Computed values

HSE06 ΔSCF predicts that an O atom (bonded to 2 Si at 1.60 to 1.64 Å with an angle of 157°; 2.2 Å from the defect's centre; 3.1 Å into the amorphous SiO2 from the interface at the Ga face (0001) of GaN) at an O vacancy (charge 0; 2.5 Å into the amorphous SiO2 from the interface at the Ga face (0001) of GaN) in a stack of SiO2 on the polar faces of GaN (remark: atoms' shifts narrowly missed their lab check; one small model of the interface) has a ΔEB(O 1s) relative to the same atom in the defect-free system of -0.16 eV.

r2SCAN meta-GGA gives a Mg–P defect pair (Mg(In)–P(In)) in InP (charge +1, Cs symmetry, local vibrational mode: the 7th highest of 12 found about its light atoms, mostly of atoms other than the defect's P and Mg, in a phonon gap) (remark: its lab check passed, but had no case like this; further local modes may be missing) a harmonic wavenumber of 259 cm^-1.

r2SCAN meta-GGA predicts that a C–vacancy defect pair (C(Si)–Va(O)) in α-quartz SiO2 (net spin 1 μB at charge +1 and 0 μB at charge 0, in a metastable form at charge 0) (remark: one charge is never the lowest (negative U); one vibration describes it poorly; from an extrapolated curve; such barriers missed their lab check, and real ones can be far lower) has a classical hole capture barrier at charge 0 from the configuration coordinate diagram of 0.07 eV and a non-radiative hole-capture barrier by Marcus theory, starting from charge state 0 of 0.01 eV.

r2SCAN+rVV10 gives the reaction Ga(CH3)3(g) → Ga(CH3)2* + CH3* (dissociative adsorption; Ga(CH3)2 goes to the N atom and CH3 to the Al atom) at two top atoms that face each other across a trough (bare Al and bare N) on AlN(10-10) clean surface (1.23 nm² cell) (remark: the saddle covers only a later part of the step; the saddle may be that of another motion) a Bader charge of reacting Al (TS) of 2.47 e, a Bader charge of reacting N (TS) of -2.28 e, a Bader charge of reacting Ga (TS) of 1.41 e and a Bader charge of reacting C (TS) of -0.67 e.

ωB97M-V/SMD//B3LYP-D4 gives silicon cluster Si(OH)3-SiH2OH, first transition state of aqueous Si-Si bond oxidation by H2O2 (3 further explicit waters, etchant at 1 mol/L, multistep oxidation; at this point: Si-O forms and 2 H transfers) a Si(central)–Si(leaving) Wiberg index of 0.83, a charge of the central Si in Knizia's intrinsic atomic orbital scheme of 1.48 e, a net atomic charge of the leaving Si from IAO population analysis of 0.74 e and a Wiberg bond index of the forming Si–O bond of 0.38.

RPBE//r2SCAN+rVV10 predicts that the ligand transfer F* + Hhfac → hfac* + HF, which hands hfac to a top Zr atom (originally bonded to 6 F) on amorphous ZrF4 (a-ZrF4) (1.39 nm² cell) (remark: not checked against measurements; one site of one small amorphous model) has an E_ads before reaction (negative = bound) of 0.47 eV, an energy of the adsorbed product state with respect to the separated reactants of 1.13 eV and a reaction energy from the separated reactants to the separated products, in the surface's lowest form found of 0.64 eV.

LAK on r2SCAN geometries gives an O atom (bonded to 3 Ga; 3.69 Å from the defect) (the higher in coupling of 2 such) at interstitial H (charge +1; as a hydroxyl; nearest metals Zn at 2.3 Å, Ga at 2.4 Å, Zn at 2.5 Å, Ga at 2.7 Å and Ga at 3.2 Å) in amorphous Ga-Zn oxide (Ga:Zn = 2:1) (remark: such values missed their lab check; a learned potential made the glass; includes a lasting rearrangement of the glass) a ¹⁷O quadrupole coupling C_Q (eQV_zz/h) of 5.24 MHz.

ωB97M-V/SMD//B3LYP-D4 predicts that Ge–Ge bond rupture on NH2O⁻ attack in aqueous medium (germanium represented by the cluster Ge(GeH3)2(OH)–GeH3) (3 further explicit waters, etchant at 1 mol/L, associative path) (remark: this method missed its lab check) has a relative electronic energy of the pre-reactive complex (separated reactants set to zero) of -59.2 kJ mol⁻¹, an electronic energy of TS1 (Ge–O bond formation and H transfer) relative to the separated reactants of -28.3 kJ mol⁻¹, an electronic energy change from the separated reactants to the first intermediate (adduct) of -49.4 kJ mol⁻¹, an electronic energy of the bond-cleaved second intermediate (new substituent at the center) measured from the reactants at infinite separation of -10.3 kJ mol⁻¹, an E_elec(TS3, H transfer) − ΣE_elec(isolated reactants) of 29.4 kJ mol⁻¹ and an electronic energy change from the isolated reactants to the product complex of -43.3 kJ mol⁻¹.